Computed values

compound, space group, case, method, remark, result
potassium tetrafluoropalladate(II), P4/mmm, "neutral V(Pd), 28-atom supercell", optPBE-vdW, "doubtful: the moment doesn't fit the electron count, so bands are partly filled on this k-mesh", calculated widest gap near the Fermi level 2.438 eV; calculated gap between filled and empty levels 0.000 eV
Ta3Al2C, P4132, "In(Al), substituted fraction x = 1/8", r2SCAN+rVV10, -, substitution energy 1.0 eV
BeHgZn3Te5(1 0 0), Imm2, film thickness 6.4 Å, r2SCAN meta-GGA, -, surface energy 0.3 J/m2
Bi3Te2S, P-3m1, "W substituting for Bi (next to 3 S), 4.17% W", DFT (PBEsol), "doubtful: the moment doesn't fit the electron count, so bands are partly filled on this k-mesh", calculated gap between filled and empty levels 0.000 eV
MoCuAl4, P4/mmm, "Cr(Mo), substituted fraction x = 1/4", HSE06 hybrid DFT, doubtful, net spin moment of the cell 0.986 μB
BrI, Cmcm, -, mTASK, -, mean electron effective mass 0.84 m_e
Rh5NiAl4, P4/mmm, "(110) surface, 8.4 Å film", DFT (PBEsol), -, surface energy 2.2 J/m2
Sr3CoC3N3, P63/m, -, DFT (PBEsol), -, mean electron effective mass 0.94 m_e
platinum disulphide, -, "Fe(Pt) in a sheet, with 8.33% iron", DFT (PBEsol), -, net spin moment of the cell 2 μB; largest spin moment on one atom 1.758 μB
Ir2Rh, I41/amd, "(001) surface, 22.9 Å film", r2SCAN meta-GGA, -, mean distance to the nearest neighbour 2.671 Å; distance between the film's outermost nuclei 20.92 Å; shortest distance between two atoms 2.617 Å
PdCo7Si2Ge2, Pm, "neutral V(Co) (site 7 of 7), 24-atom supercell", r2SCAN+rVV10, -, density of states within about 0.4 eV of the Fermi level 0.549 states/eV per atom; spin polarisation near the Fermi level -32.96 %; net spin moment of the cell 10.77 μB; largest spin moment on one atom 1.779 μB
Ca2TaPt3Ge4, P-4m2, "neutral V(Pt) (5-fold site), 30-atom supercell", r2SCAN+SOC, -, density of states within about 0.4 eV of the Fermi level 0.387 states/eV per atom
NiAs-type titanium monosulphide, -, -, r2SCAN+SOC, -, density of states within about 0.4 eV of the Fermi level 0.611 states/eV per atom
ordered Mg0.4Cd0.2Zn0.4Te, I-4m2, -, HSE06 hybrid DFT, -, calculated smallest direct gap 2.239 eV
RhPt2Al3(1 1 0), P4/mmm, film thickness 10.3 Å, HSE06 hybrid DFT, doubtful: it includes the strain energy of another functional's geometry, surface energy 1.4 J/m2
InAl5As6, P-4m2, "Ge(Al) (site 2 of 3), with 20% germanium", HSE06 hybrid DFT, doubtful, calculated widest gap near the Fermi level 0.839 eV
Mg5In4Al, P4/mmm, "(110) surface, 9.0 Å film", PET-OMAD-S (machine-learned potential), -, surface energy 0.6 J/m2
ordered ZnS0.25Se0.75, Cm, -, HSE06 hybrid DFT, -, lattice constant a 13.21 Å; lattice constant b 3.982 Å; lattice constant c 6.897 Å
A15 Nb3Si, Pm-3n, "Ge substituting for Si, 1 in 8", r2SCAN meta-GGA, -, density of states within about 0.4 eV of the Fermi level 1.019 states/eV per atom
GaSi3Sn4Bi4, Cm, -, r2SCAN meta-GGA, -, formation energy 0.4 eV/atom
Hf2VS4Te2, C2/m, -, HSE06+D3(BJ), -, net magnetic moment 0.2 μB/atom
Ca4Ga2Al, R-3m, "(10-11) surface, 4.4 Å film", PBEsol+D3(BJ), -, calculated band gap 0.0 eV
Na2PdH6(1 1 1), Fm-3m, film thickness 16.7 Å, r2SCAN-L, -, electron affinity 2.6 eV
Pb3Sn2S4Se(1 0 0), I4mm, film thickness 8.3 Å, DFT (PBEsol), "doubtful: the cells may differ in a second way, such as a distortion that only some of them made, so their differences needn't come from the stated change", ionization energy 4.3 eV